Calculated properties

Calculations on Pt7Ag4 (space group C2/m, No. 12) with SG4 (remark: doubtful: it includes the strain energy of another functional's geometry) yield a formation energy from the elements of 0.00 eV atom⁻¹.
Calculations on the GaAs (100) surface (space group P42/mnm, No. 136) (d_slab = 10.4 Å) with PBEsol yield an ionization energy of 5.03 eV. Experiment gives GaAs (F-43m) an ionisation energy of 5.4 eV (single crystal, (100) face, 298 K, photoemission yield spectroscopy).